{"compound": "water attack on Ge(GeH3)2(SiH3)–H (molecular model of SiGe) with Ge–H bond scission in the aqueous phase", "system": "direct mechanism in pure water, no adduct, 3 extra explicit H2O", "method": "PBE0-D3(BJ)/SMD//B3LYP-D4", "remark": "this method missed its lab check", "Gibbs free energy of the reactant complex relative to the separated reactants at 25 °C [kJ mol⁻¹]": 20.8, "relative Gibbs free energy of the TS for Ge–O formation, Ge–H cleavage and 4 H transfers at 25 °C (separated reactants = 0) [kJ mol⁻¹]": 187.0, "Gibbs energy ΔG of the post-reactive complex relative to the reactants at infinite separation (25 °C) [kJ mol⁻¹]": 29.5}
{"compound": "cleavage by F⁻ in water of the Si–N bond of a corner Si(NH2)-NH unit in the silicon nitride cage cluster Si4(NH)6 with its remaining corners capped by H", "system": "with 3 extra explicit water molecules and 1 M etchant, via an associative route", "method": "ωB97M-V/SMD//B3LYP-D4", "remark": "this method missed its lab check", "Gibbs free energy of the reactant complex relative to the separated reactants at 25 °C [kJ mol⁻¹]": 29.6, "Gibbs free energy of the first transition state (Si-F bond formation) relative to the separated reactants at 25 °C [kJ mol⁻¹]": 55.4, "ΔG(INT1, adduct) at 25 °C relative to separated reactants [kJ mol⁻¹]": 37.3, "G_rel of the 2nd TS (H transfer, 25 °C, reference: reactants at infinite separation) [kJ mol⁻¹]": 53.7, "relative Gibbs energy of the adduct INT2 (25 °C, separated reactants as zero) [kJ mol⁻¹]": 43.5, "G_rel of the 3rd intermediate (adduct, T = 25 °C, zero at isolated reactants) [kJ mol⁻¹]": 41.7}
{"compound": "the aqueous cleavage of the Sn-O bond of Sn(CH3)(OH)2-OSn(OH)2CH3 (a cluster model of a tin-oxo resist) by F⁻", "system": "3 further explicit waters, etchant at 1 mol/L, a path on which the metal first binds the new group", "method": "ωB97M-V/C-PCM//B3LYP-D4", "remark": "this method missed its lab check; includes the metal's uptake of water; the metal may hold too few waters; forms with a further bridge, which can be much lower, were left out", "Gibbs free energy of the reactant complex relative to the separated reactants at 25 °C [kJ mol⁻¹]": 8.8, "Gibbs free energy of the intermediate (bond intact, new non-water ligand on the metal) relative to the separated reactants at 25 °C [kJ mol⁻¹]": -54.2, "G(TS2) − G(separated reactants) for the Sn–O bond-breaking step at 25 °C [kJ mol⁻¹]": -12.0, "Gibbs energy ΔG of the post-reactive complex relative to the reactants at infinite separation (25 °C) [kJ mol⁻¹]": -14.9}
{"compound": "aqueous cleavage of the Hf-O bond of Hf(OH)3-OY(OH)2(H2O) (a cluster model of doped or mixed HfO2) by F⁻", "system": "3 additional explicit H₂O, etchant at 1 mol L⁻¹, path starting with binding of the new group at the metal center", "method": "ωB97M-V/C-PCM//B3LYP-D4", "remark": "this method missed its lab check; includes the metal's uptake of water; the metal may hold too few waters; forms with a further bridge, which can be much lower, were left out", "Gibbs free energy of the reactant complex relative to the separated reactants at 25 °C [kJ mol⁻¹]": -93.9, "Gibbs free energy of the first transition state (Hf-F bond formation) relative to the separated reactants at 25 °C [kJ mol⁻¹]": -68.6, "Gibbs free energy of the intermediate (bond intact, new non-water ligand on the metal) relative to the separated reactants at 25 °C [kJ mol⁻¹]": -151.4, "G(TS2) − G(separated reactants) for the Hf–O bond-breaking step at 25 °C [kJ mol⁻¹]": -85.8, "Gibbs energy ΔG of the post-reactive complex relative to the reactants at infinite separation (25 °C) [kJ mol⁻¹]": -90.4}
{"compound": "F⁻-induced Si–C bond scission in Si(CH3)2(OH)–CH3 (low-k SiCOH cluster model) in aqueous solution", "system": "3 more waters included explicitly, 1 mol dm⁻³ etchant, proceeds directly with no adduct", "method": "ωB97M-V/C-PCM//B3LYP-D4", "remark": "this method missed its lab check", "Gibbs free energy of the reactant complex relative to the separated reactants at 25 °C [kJ mol⁻¹]": 25.9, "Gibbs energy of the transition state relative to the separated reactants (Si-F forms, Si-C breaks and H transfer, 25 °C) [kJ/mol]": 167.1, "Gibbs energy ΔG of the post-reactive complex relative to the reactants at infinite separation (25 °C) [kJ mol⁻¹]": -59.5}
{"compound": "aqueous cleavage of the Ga-O bond of Ga(OH)2(H2O)-OSn(OH)3 (a cluster model of an oxide of In, Ga, Zn or Sn, such as IGZO or ITO) by HF2⁻", "system": "3 additional explicit H₂O, etchant at 1 mol L⁻¹, path starting with binding of the new group at the metal center", "method": "ωB97M-V/C-PCM//B3LYP-D4", "remark": "this method missed its lab check; includes the metal's uptake of water; the metal may hold too few waters; forms with a further bridge, which can be much lower, were left out", "Gibbs free energy of the reactant complex relative to the separated reactants at 25 °C [kJ mol⁻¹]": -71.3, "G(TS1) − G(separated reactants) for Ga–F bond formation with H transfer at 25 °C [kJ mol⁻¹]": -68.3, "Gibbs free energy of the intermediate (bond intact, new non-water ligand on the metal) relative to the separated reactants at 25 °C [kJ mol⁻¹]": -95.5, "G(TS2) − G(separated reactants) for the Ga–O bond-breaking step at 25 °C [kJ mol⁻¹]": -74.5, "Gibbs energy ΔG of the post-reactive complex relative to the reactants at infinite separation (25 °C) [kJ mol⁻¹]": -104.8}
{"compound": "the aqueous cleavage of the Si-O bond of SiF3-OSO2OH (a cluster model of SiO2 in sulfuric acid) by water (helped by H3PO4)", "system": "3 further explicit waters, etchant at 1 mol/L, associative path", "method": "ωB97M-V/SMD//B3LYP-D4", "remark": "this method missed its lab check", "Gibbs free energy of the reactant complex relative to the separated reactants at 25 °C [kJ mol⁻¹]": -45.1, "Gibbs free energy of the first transition state (Si-O bond formation) relative to the separated reactants at 25 °C [kJ mol⁻¹]": -31.0, "ΔG(INT1, adduct) at 25 °C relative to separated reactants [kJ mol⁻¹]": -51.8, "G(TS2) − ΣG(isolated reactants) for the Si–O bond-forming step at 25 °C [kJ mol⁻¹]": -28.5, "relative Gibbs energy of the adduct INT2 (25 °C, separated reactants as zero) [kJ mol⁻¹]": -63.4, "G_rel of the 3rd intermediate (adduct, T = 25 °C, zero at isolated reactants) [kJ mol⁻¹]": -50.3}
{"compound": "rupture of the Si–O bond of the HSQ model compound SiH(OH)2–OSiH3 by the combined action of HF and H3O⁺ in aqueous media", "system": "3 additional explicit water molecules, 1 M preassociated etchant, associative pathway", "method": "ωB97M-V/C-PCM//B3LYP-D4", "remark": "this method missed its lab check", "Gibbs free energy of the reactant complex relative to the separated reactants at 25 °C [kJ mol⁻¹]": 33.4, "G(TS1) − G(separated reactants) for Si–F bond formation with H transfer at 25 °C [kJ mol⁻¹]": 66.8, "ΔG(INT1, adduct) at 25 °C relative to separated reactants [kJ mol⁻¹]": 51.2, "G_rel of the 2nd TS (H transfer, 25 °C, reference: reactants at infinite separation) [kJ mol⁻¹]": 54.2, "relative Gibbs energy of the adduct INT2 (25 °C, separated reactants as zero) [kJ mol⁻¹]": 34.7, "Gibbs energy ΔG of the post-reactive complex relative to the reactants at infinite separation (25 °C) [kJ mol⁻¹]": 11.3}